DFT results

compound & system & method & remark & initial-state oxygen 1s core-electron binding energy minus its mean value in the film without defects [eV] & initial-state O 1s core-level binding energy shift relative to the same atom in the defect-free structure [eV] \\
\hline
a-Ga$_2$O$_3$ & O atom (bonded to 3 Ga; to 4 Ga without the defect; 2.93 Å from the defect) at an O vacancy (charge +2; the missing O was bonded to 3 Ga; nearest metals Ga at 2.4 Å, Ga at 2.4 Å, Ga at 3.0 Å, Ga at 3.2 Å and Ga at 3.5 Å) & r2SCAN & not checked against measurements; a learned potential made the glass; includes a lasting rearrangement of the glass; without the cell's charged background, about 0.2 eV higher per unit of positive charge; with the core hole its sign may differ & 0.34 & -0.07 \\
non-crystalline In-Zn oxide of metal composition In:Zn = 1:2 & O atom (bonded to 2 In and 2 Zn; 2.58 Å from the defect) at interstitial H (charge -1; as H on metal; nearest metals Zn at 1.6 Å, In at 2.0 Å, Zn at 2.3 Å, Zn at 2.8 Å and In at 3.3 Å) & r2SCAN & not checked against measurements; a learned potential made the glass; usually not the lowest form at this charge; without the cell's charged background, about 0.2 eV higher per unit of positive charge; with the core hole its sign may differ & -0.39 & -0.51 \\